Within PBEsol, neutral H_i in monoclinic Pd2InF8 in C2/m (33-atom supercell) (remark: doubtful: the average over energy may be far from the value at the Fermi level itself, and can even change the other way) is found to have a density of states within about 0.4 eV of the Fermi level of 0.252 states/eV per atom.

monoclinic Cs2K2OsO4(010) in C2/m (9.6 Å slab) was studied in HSE06, where its mean distance to the nearest neighbour equals 2.249 Å, its distance between the film's outermost nuclei equals 8.889 Å and its shortest distance between two atoms equals 1.828 Å.

orthorhombic In2HfO5 in Cmcm was studied in PBEsol, where its volume equals 14.3 Å³ per atom.

Within SOGGA, Sn_As (next to 1 Al and 3 Ga) in trigonal InGaAlAs3 in P3m1 (substitution level 1/12) is found to have a calculated gap between filled and empty levels of 0.000 eV.

A thin (10-10)-oriented layer of Zr3Ir2PdAl3 (approximately 12 Å thick, indexed in the ordered unit cell, with Hf on the outermost Zr sites) was studied in HSE06, where its calculated band gap equals 0.00 eV.

A neutral Pt-on-Mo antisite in Ti3Mo2Pt in P4/mmm (24-atom cell, from the pure elements) was studied in r2SCAN, where its defect formation energy equals -2.55 eV.

TiAu2 in I4/mmm was studied in PBEsol, where its energy of formation equals -0.49 eV per atom.

Within HSE06, As_S (next to 4 Cd) in monoclinic Cd3ZnS2Te2 in Pm (substitution level 1/8) is found to have a calculated widest gap near the Fermi level of 1.408 eV and a calculated gap between filled and empty levels of 0.000 eV.